rev-vdW-DF2 gives CH<sub>3</sub>C(O)CHC(O)O adsorbed on the Cu(111) surface a shortest bond from adsorbate O to surface Cu of 1.97 Å, a shortest bond from adsorbate C to surface Cu of 2.18 Å, a longest C-C bond length within the adsorbate of 1.50 Å and a longest C-O bond length within the adsorbate of 1.30 Å.